Computed values

Task: estimate the a mean-field microkinetic model on optB88-vdW//rev-vdW-DF2 (worse than guessing on published processes) result for Ru growth on Ru(0001) by thermal ALD with alternating pulses of Ru(acac)2(CO)2 and O2 (doses: 10 Pa for 2 s then 100 Pa for 10 s, with 5 s purges, acac: acetylacetonate) (remark: this model missed its lab check; the model has no sink for the precursor's carbon, so any that stays limits growth).
Answer: ALD window lower temperature limit, 50–400 °C scan 150 °C

Q: What does a mean-field microkinetic model on RPBE//rev-vdW-DF2 (worse than guessing on published processes) give for thermal ALD of Rh on Rh(111) using Rh(Me-amd)(CO)2 and CH3CH(CH3)OH (doses: 10 Pa for 2 s then 100 Pa for 10 s, with 5 s purges, Me-amd: N,N'-dimethylacetamidinate) (remark: this model missed its lab check; the model has no sink for the precursor's carbon, so any that stays limits growth; near this end, may be a numerical spike; near this end, growth that counts as self-limited may still rise with the dose)?
A: The ALD window lower temperature limit, 50–400 °C scan is 150 °C.